First-principles data

Within PBEsol+D3(BJ), Ba at the La position in ClLaTe (space group P4/nmm) (25% Ba) (remark: doubtful) is found to have a total spin magnetic moment of the cell of 0.000 μ_B and a maximum site-projected spin moment of 0.000 μ_B.
Within PBE+D3(BJ), P at the Te position in ordered WSe₁.₅Te₀.₅ (space group P3m1) (1 in 4) (remark: doubtful: the moment doesn't fit the electron count, so bands are partly filled on this k-mesh) is found to have a total spin magnetic moment of the cell of 0.685 μ_B and a maximum site-projected spin moment of 0.076 μ_B.
N at the O position (1-fold site) in cadmium selenite (space group Pnma) (8.33% N) was studied in PBE+D3, where its total spin magnetic moment of the cell equals 1 μ_B and its maximum site-projected spin moment equals 0.457 μ_B.
Within MS2, a neutral P self-interstitial in AlAs₂Ga₃P₂ (space group R3m) (32-atom cell) (remark: doubtful) is found to have a total spin magnetic moment of the cell of 1 μ_B.
Within AM05, a neutral Au-site vacancy in AsAuNa₂ (space group Cmcm) (32-atom cell) (remark: doubtful) is found to have a total spin magnetic moment of the cell of 0.297 μ_B and a maximum site-projected spin moment of 0.046 μ_B.
Ni at the Cr position in AlCr₄CuS₈ (space group I4̄m2) (1 in 8) was studied in DFT-LDA, where its total spin magnetic moment of the cell equals 20 μ_B and its maximum site-projected spin moment equals 3.191 μ_B.
A neutral H interstitial defect in AgBr₆Cs₂Y (space group Fm3̄m) (30-atom cell) was studied in r2SCAN+rVV10, where its total spin magnetic moment of the cell equals 1 μ_B and its maximum site-projected spin moment equals 0.765 μ_B.
Within r2SCAN+D3(BJ), a neutral N vacancy in Si2N2O (space group Cmc21) (30-atom cell) is found to have a total spin magnetic moment of the cell of 1 μ_B and a maximum site-projected spin moment of 0.055 μ_B.
A neutral Ti vacancy (site 3 of 3) in Ba2SrTi3O9 (space group P4mm) (30-atom cell) was studied in GGA-PBEsol (remark: doubtful: the moment doesn't fit the electron count, so bands are partly filled on this k-mesh), where its total spin magnetic moment of the cell equals 3.729 μ_B and its maximum site-projected spin moment equals 0.441 μ_B.
A neutral Sc-site vacancy (site 2 of 3) in ordered In₀.₅Sc₀.₅N (space group Cm) (36-atom cell) was studied in GGA-PBEsol, where its total spin magnetic moment of the cell equals 3 μ_B and its maximum site-projected spin moment equals 0.501 μ_B.
A neutral Ga vacancy (site 2 of 2) in GaAl2N3 (space group Cm) (36-atom cell) was studied in GGA-PBE, where its total spin magnetic moment of the cell equals 3 μ_B and its maximum site-projected spin moment equals 0.425 μ_B.
A neutral Mo-site vacancy (site 2 of 2) in ordered W₀.₂₅Mo₀.₇₅S₂ (space group Imm2) (24-atom cell) was studied in GGA-PBE (remark: doubtful), where its total spin magnetic moment of the cell equals 0.050 μ_B.
In substituting for Si in willemite-II Si3N4 (space group I-43d) (16.7% In) was studied in DFT-LDA (remark: doubtful: the moment doesn't fit the electron count, so bands are partly filled on this k-mesh), where its total spin magnetic moment of the cell equals 0.857 μ_B and its maximum site-projected spin moment equals 0.097 μ_B.
Within r²SCAN, a neutral H interstitial defect in O₉Pb₃SnTi₂ (space group P4mm) (30-atom cell) is found to have a total spin magnetic moment of the cell of 1 μ_B and a maximum site-projected spin moment of 0.257 μ_B.
Within r²SCAN, a neutral Na-site vacancy in O3-type sodium chromium disulfide (28-atom cell) is found to have a total spin magnetic moment of the cell of 20 μ_B and a maximum site-projected spin moment of 2.792 μ_B.
Within GGA-PBEsol, Fe substituting for Si (site 1 of 2) in ScSi2NbO8 (space group I-4m2) (1 in 6) is found to have a total spin magnetic moment of the cell of 4 μ_B and a maximum site-projected spin moment of 2.616 μ_B.
Cs at the Ba position (site 2 of 3) in Ba₃Si₄ (space group P4₂/mnm) (1 in 12) was studied in GGA-PBEsol (remark: doubtful), where its total spin magnetic moment of the cell equals 0.448 μ_B and its maximum site-projected spin moment equals 0.022 μ_B.
Within GGA-PBEsol, C at the N position (site 1 of 3) in Al₄N₅Y (space group R3̄m) (5% C) (remark: doubtful: the moment doesn't fit the electron count, so bands are partly filled on this k-mesh) is found to have a total spin magnetic moment of the cell of 0.541 μ_B and a maximum site-projected spin moment of 0.133 μ_B.
Neutral Se on the Sb site in Na₃SbSe₃ (space group P2₁3) (28-atom cell) was studied in r²SCAN, where its total spin magnetic moment of the cell equals 1 μ_B and its maximum site-projected spin moment equals 0.173 μ_B.
A neutral In-site vacancy (next to 4 P) in In₂NP (space group R3m) (32-atom cell) was studied in DFT-LDA (remark: doubtful), where its total spin magnetic moment of the cell equals 0.450 μ_B and its maximum site-projected spin moment equals 0.124 μ_B.
Within GGA-PBEsol, a neutral In vacancy in InAlAsSb (space group R3m) (28-atom cell) (remark: doubtful: the moment doesn't fit the electron count, so bands are partly filled on this k-mesh) is found to have a total spin magnetic moment of the cell of 0.749 μ_B and a maximum site-projected spin moment of 0.172 μ_B.
A neutral In-site vacancy in Al₂InN₄Y (space group P3m1) (32-atom cell) was studied in GGA-PBEsol (remark: doubtful: the moment doesn't fit the electron count, so bands are partly filled on this k-mesh), where its total spin magnetic moment of the cell equals 2.134 μ_B and its maximum site-projected spin moment equals 0.465 μ_B.
A neutral Ge vacancy in rutile GeO2 (space group P42/mnm) (under -0.5% of biaxial strain in the (001) plane, 24-atom cell) was studied in GGA-PBEsol (remark: doubtful: the moment doesn't fit the electron count, so bands are partly filled on this k-mesh), where its total spin magnetic moment of the cell equals 2.223 μ_B and its maximum site-projected spin moment equals 0.309 μ_B.
A neutral Li vacancy (site 2 of 2) in Li2TaNbO6 (space group R3) (40-atom cell) was studied in GGA-PBEsol, where its total spin magnetic moment of the cell equals 0.999 μ_B and its maximum site-projected spin moment equals 0.085 μ_B.